| Crystal | Space group | Case | Theory | Remark | Result |
|---|---|---|---|---|---|
| monoclinic SrTiSiO5 | C2/c | valence-band holes | r2SCAN+SOC | - | S at carrier concentration 1e+18 cm⁻³ and T = 900 K 846 uV/K; S at carrier concentration 1e+19 cm⁻³ and T = 900 K 648 uV/K; S at carrier concentration 1e+20 cm⁻³ and T = 900 K 450 uV/K; S at carrier concentration 1e+21 cm⁻³ and T = 900 K 254 uV/K |
| orthorhombic CsYCdSe3 | Cmcm | valence-band holes | HSE06+SOC | - | S at carrier concentration 1e+18 cm⁻³ and T = 900 K 665 uV/K; S at carrier concentration 1e+19 cm⁻³ and T = 900 K 467 uV/K; S at carrier concentration 1e+20 cm⁻³ and T = 900 K 274 uV/K; S at carrier concentration 1e+21 cm⁻³ and T = 900 K 108 uV/K |
| BaBPO5 | P3221 | electrons | r2SCAN+SOC | - | S at carrier concentration 1e+18 cm⁻³ and T = 900 K -545 uV/K; S at carrier concentration 1e+19 cm⁻³ and T = 900 K -348 uV/K; S at carrier concentration 1e+20 cm⁻³ and T = 900 K -163 uV/K |
| orthorhombic HgCd2Te2Se | Cmc21 | valence-band holes | HSE06+SOC | - | S at carrier concentration 1e+18 cm⁻³ and T = 900 K 500 uV/K; S at carrier concentration 1e+19 cm⁻³ and T = 900 K 426 uV/K; S at carrier concentration 1e+20 cm⁻³ and T = 900 K 236 uV/K; S at carrier concentration 1e+21 cm⁻³ and T = 900 K 82 uV/K |
| monoclinic BaZr2O5 | C2/m | n-type conduction | HSE06+SOC | - | S at carrier concentration 1e+18 cm⁻³ and T = 900 K -653 uV/K; S at carrier concentration 1e+19 cm⁻³ and T = 900 K -455 uV/K; S at carrier concentration 1e+20 cm⁻³ and T = 900 K -260 uV/K; S at carrier concentration 1e+21 cm⁻³ and T = 900 K -93 uV/K |
| Ga3AlN4 | Pm | holes | r2SCAN+SOC | - | S at carrier concentration 1e+18 cm⁻³ and T = 900 K 778 uV/K; S at carrier concentration 1e+19 cm⁻³ and T = 900 K 580 uV/K; S at carrier concentration 1e+20 cm⁻³ and T = 900 K 383 uV/K; S at carrier concentration 1e+21 cm⁻³ and T = 900 K 196 uV/K |
| monoclinic K4Be3O5 | C2/c | valence-band holes | HSE06+SOC | The holes are so heavy that they may hop rather than move in bands, which the calculation assumes | S at carrier concentration 1e+18 cm⁻³ and T = 900 K 888 uV/K; S at carrier concentration 1e+19 cm⁻³ and T = 900 K 690 uV/K; S at carrier concentration 1e+20 cm⁻³ and T = 900 K 492 uV/K; S at carrier concentration 1e+21 cm⁻³ and T = 900 K 296 uV/K |
| Ba4Nb2O9 | P63/m | electrons | r2SCAN+SOC | - | S at carrier concentration 1e+18 cm⁻³ and T = 900 K -742 uV/K; S at carrier concentration 1e+19 cm⁻³ and T = 900 K -543 uV/K; S at carrier concentration 1e+20 cm⁻³ and T = 900 K -346 uV/K; S at carrier concentration 1e+21 cm⁻³ and T = 900 K -155 uV/K |
| As2TeSe2 | R-3m | electrons | HSE06+SOC | - | S at carrier concentration 1e+18 cm⁻³ and T = 900 K -205 uV/K; S at carrier concentration 1e+19 cm⁻³ and T = 900 K -321 uV/K; S at carrier concentration 1e+20 cm⁻³ and T = 900 K -212 uV/K; S at carrier concentration 1e+21 cm⁻³ and T = 900 K -101 uV/K |
| tetragonal BaDy2PdO5 | P4/mbm | n-type conduction | hybrid DFT (HSE06) | - | S at carrier concentration 1e+18 cm⁻³ and T = 900 K -809 uV/K; S at carrier concentration 1e+19 cm⁻³ and T = 900 K -610 uV/K; S at carrier concentration 1e+20 cm⁻³ and T = 900 K -412 uV/K; S at carrier concentration 1e+21 cm⁻³ and T = 900 K -212 uV/K |
| monoclinic tin(II) tungstate | P21/c | n-type conduction | r2SCAN+SOC | - | S at carrier concentration 1e+18 cm⁻³ and T = 900 K -797 uV/K; S at carrier concentration 1e+19 cm⁻³ and T = 900 K -599 uV/K; S at carrier concentration 1e+20 cm⁻³ and T = 900 K -401 uV/K; S at carrier concentration 1e+21 cm⁻³ and T = 900 K -206 uV/K |
| hexagonal TlMo3Te3 | P63/m | n-type conduction | r2SCAN+SOC | The undoped crystal's own electrons and holes change the coefficient by 10 μV/K or more up to 10²⁰ per cm³ at 300 K, up to 10²¹ at 600 K and up to 10²¹ at 900 K, and the second set's often at heavier doping and lower temperature too. Those values, of which some even have their sign reversed, hang on the overlap, and on giving electrons and holes the same relaxation time. r2SCAN can close a real gap. HSE06 gives these bands no gap | S at carrier concentration 1e+18 cm⁻³ and T = 900 K -2 uV/K; S at carrier concentration 1e+19 cm⁻³ and T = 900 K -2 uV/K; S at carrier concentration 1e+20 cm⁻³ and T = 900 K -3 uV/K; S at carrier concentration 1e+21 cm⁻³ and T = 900 K -21 uV/K |
| trigonal Li14P2O3N6 | P-3 | valence-band holes | HSE06+SOC | - | S at carrier concentration 1e+18 cm⁻³ and T = 900 K 848 uV/K; S at carrier concentration 1e+19 cm⁻³ and T = 900 K 650 uV/K; S at carrier concentration 1e+20 cm⁻³ and T = 900 K 451 uV/K; S at carrier concentration 1e+21 cm⁻³ and T = 900 K 250 uV/K |
| tetragonal GaAlP2 | I-42d | valence-band holes | HSE06+SOC | - | S at carrier concentration 1e+18 cm⁻³ and T = 900 K 705 uV/K; S at carrier concentration 1e+19 cm⁻³ and T = 900 K 507 uV/K; S at carrier concentration 1e+20 cm⁻³ and T = 900 K 311 uV/K; S at carrier concentration 1e+21 cm⁻³ and T = 900 K 133 uV/K |
| orthorhombic ZnBeTe2 | Pmn21 | valence-band holes | r2SCAN+SOC | - | S at carrier concentration 1e+18 cm⁻³ and T = 900 K 573 uV/K; S at carrier concentration 1e+19 cm⁻³ and T = 900 K 378 uV/K; S at carrier concentration 1e+20 cm⁻³ and T = 900 K 203 uV/K; S at carrier concentration 1e+21 cm⁻³ and T = 900 K 77 uV/K |
| tetragonal Ba2SrBN3 | P4/mmm | n-type conduction | r2SCAN+SOC | The undoped crystal's own electrons and holes change the coefficient by 10 μV/K or more up to 10¹⁸ per cm³ at 900 K, and the second set's often at heavier doping and lower temperature too. Those values hang on the gap, and on giving electrons and holes the same relaxation time. r2SCAN usually makes a gap too narrow. HSE06 gives these bands a gap of 1.80 eV | S at carrier concentration 1e+18 cm⁻³ and T = 900 K -554 uV/K; S at carrier concentration 1e+19 cm⁻³ and T = 900 K -372 uV/K; S at carrier concentration 1e+20 cm⁻³ and T = 900 K -194 uV/K; S at carrier concentration 1e+21 cm⁻³ and T = 900 K -114 uV/K |
| NASICON-type silver zirconium phosphate | - | n-type conduction | HSE06+SOC | The electrons are so heavy that they may hop rather than move in bands, which the calculation assumes | S at carrier concentration 1e+18 cm⁻³ and T = 900 K -826 uV/K; S at carrier concentration 1e+19 cm⁻³ and T = 900 K -628 uV/K; S at carrier concentration 1e+20 cm⁻³ and T = 900 K -430 uV/K; S at carrier concentration 1e+21 cm⁻³ and T = 900 K -234 uV/K |
| orthorhombic Mg2ZnO3 | Cmc21 | n-type conduction | HSE06+SOC | - | S at carrier concentration 1e+18 cm⁻³ and T = 900 K -500 uV/K; S at carrier concentration 1e+19 cm⁻³ and T = 900 K -304 uV/K; S at carrier concentration 1e+20 cm⁻³ and T = 900 K -130 uV/K |
| orthorhombic perovskite scandium orthoaluminate | - | valence-band holes | HSE06+SOC | - | S at carrier concentration 1e+18 cm⁻³ and T = 900 K 751 uV/K; S at carrier concentration 1e+19 cm⁻³ and T = 900 K 553 uV/K; S at carrier concentration 1e+20 cm⁻³ and T = 900 K 358 uV/K; S at carrier concentration 1e+21 cm⁻³ and T = 900 K 182 uV/K |
| tetragonal Ca3Ti2O7 | I4/mmm | n-type conduction | r2SCAN+SOC | - | S at carrier concentration 1e+18 cm⁻³ and T = 900 K -650 uV/K; S at carrier concentration 1e+19 cm⁻³ and T = 900 K -452 uV/K; S at carrier concentration 1e+20 cm⁻³ and T = 900 K -256 uV/K; S at carrier concentration 1e+21 cm⁻³ and T = 900 K -80 uV/K |
| Cd2OSe | I-42d | electrons | r2SCAN+SOC | The undoped crystal's own electrons and holes change the coefficient by 10 μV/K or more up to 10¹⁸ per cm³ at 600 K and up to 10¹⁹ at 900 K, and the second set's often at heavier doping and lower temperature too. Those values hang on the gap, and on giving electrons and holes the same relaxation time. r2SCAN usually makes a gap too narrow. HSE06 gives these bands a gap of 0.81 eV | S at carrier concentration 1e+18 cm⁻³ and T = 900 K -148 uV/K; S at carrier concentration 1e+19 cm⁻³ and T = 900 K -134 uV/K |
| cubic lithium aluminum nitride | Ia-3 | n-type conduction | r2SCAN+SOC | - | S at carrier concentration 1e+18 cm⁻³ and T = 900 K -616 uV/K; S at carrier concentration 1e+19 cm⁻³ and T = 900 K -419 uV/K; S at carrier concentration 1e+20 cm⁻³ and T = 900 K -227 uV/K; S at carrier concentration 1e+21 cm⁻³ and T = 900 K -76 uV/K |
| monoclinic Ca3Al2As4 | C2/c | n-type conduction | r2SCAN+SOC | - | S at carrier concentration 1e+18 cm⁻³ and T = 900 K -705 uV/K; S at carrier concentration 1e+19 cm⁻³ and T = 900 K -508 uV/K; S at carrier concentration 1e+20 cm⁻³ and T = 900 K -314 uV/K; S at carrier concentration 1e+21 cm⁻³ and T = 900 K -146 uV/K |
| orthorhombic copper germanium sulphide | Imm2 | valence-band holes | HSE06+SOC | - | S at carrier concentration 1e+18 cm⁻³ and T = 900 K -62 uV/K; S at carrier concentration 1e+19 cm⁻³ and T = 900 K 363 uV/K; S at carrier concentration 1e+20 cm⁻³ and T = 900 K 273 uV/K; S at carrier concentration 1e+21 cm⁻³ and T = 900 K 110 uV/K |
| tetragonal Hg4Te2SeS | I-42m | n-type conduction | r2SCAN+SOC | The undoped crystal's own electrons and holes change the coefficient by 10 μV/K or more up to 10¹⁸ per cm³ at 300 K, up to 10¹⁹ at 600 K and up to 10¹⁹ at 900 K, and the second set's often at heavier doping and lower temperature too. Those values hang on the gap, and on giving electrons and holes the same relaxation time. r2SCAN usually makes a gap too narrow. HSE06 gives these bands no gap | S at carrier concentration 1e+18 cm⁻³ and T = 900 K -42 uV/K; S at carrier concentration 1e+19 cm⁻³ and T = 900 K -64 uV/K; S at carrier concentration 1e+20 cm⁻³ and T = 900 K -82 uV/K |
| Y4N2SeS2 | C2/m | electrons | HSE06+SOC | - | S at carrier concentration 1e+18 cm⁻³ and T = 900 K -664 uV/K; S at carrier concentration 1e+19 cm⁻³ and T = 900 K -466 uV/K; S at carrier concentration 1e+20 cm⁻³ and T = 900 K -268 uV/K; S at carrier concentration 1e+21 cm⁻³ and T = 900 K -78 uV/K |
| triclinic Na2Mg(SO3)2·2H2O | P-1 | valence-band holes | r2SCAN+SOC | The holes are so heavy that they may hop rather than move in bands, which the calculation assumes | S at carrier concentration 1e+18 cm⁻³ and T = 900 K 867 uV/K; S at carrier concentration 1e+19 cm⁻³ and T = 900 K 668 uV/K; S at carrier concentration 1e+20 cm⁻³ and T = 900 K 470 uV/K; S at carrier concentration 1e+21 cm⁻³ and T = 900 K 273 uV/K |
| Sb2S3 | P21/c | electrons | r2SCAN+SOC | - | S at carrier concentration 1e+18 cm⁻³ and T = 900 K -700 uV/K; S at carrier concentration 1e+19 cm⁻³ and T = 900 K -503 uV/K; S at carrier concentration 1e+20 cm⁻³ and T = 900 K -310 uV/K; S at carrier concentration 1e+21 cm⁻³ and T = 900 K -142 uV/K |
| tetragonal magnesium germanium diphosphide | P-4m2 | n-type conduction | HSE06+SOC | - | S at carrier concentration 1e+18 cm⁻³ and T = 900 K -512 uV/K; S at carrier concentration 1e+19 cm⁻³ and T = 900 K -343 uV/K; S at carrier concentration 1e+20 cm⁻³ and T = 900 K -168 uV/K |
| monoclinic PtSnSe4 | C2/m | valence-band holes | HSE06+SOC | - | S at carrier concentration 1e+18 cm⁻³ and T = 900 K 513 uV/K; S at carrier concentration 1e+19 cm⁻³ and T = 900 K 360 uV/K; S at carrier concentration 1e+20 cm⁻³ and T = 900 K 183 uV/K; S at carrier concentration 1e+21 cm⁻³ and T = 900 K 75 uV/K |
| orthorhombic BaSn3Te4 | Cmmm | valence-band holes | HSE06+SOC | - | S at carrier concentration 1e+18 cm⁻³ and T = 900 K 102 uV/K; S at carrier concentration 1e+19 cm⁻³ and T = 900 K 371 uV/K; S at carrier concentration 1e+20 cm⁻³ and T = 900 K 245 uV/K; S at carrier concentration 1e+21 cm⁻³ and T = 900 K 117 uV/K |
| huntite-type thulium aluminium borate | - | valence-band holes | hybrid DFT (HSE06) | The holes are so heavy that they may hop rather than move in bands, which the calculation assumes | S at carrier concentration 1e+18 cm⁻³ and T = 900 K 974 uV/K; S at carrier concentration 1e+19 cm⁻³ and T = 900 K 776 uV/K; S at carrier concentration 1e+20 cm⁻³ and T = 900 K 578 uV/K; S at carrier concentration 1e+21 cm⁻³ and T = 900 K 379 uV/K |